formula	case	theory	solution energy of Mn [eV]	solution energy of Mn referenced to its chemical potential at saturation [eV]	lattice volume change per dissolved manganese atom [Å³]
CuAl2-type dichromium boride	Mn as a dilute alloying solute	r²SCAN	-0.03	0.06	0.6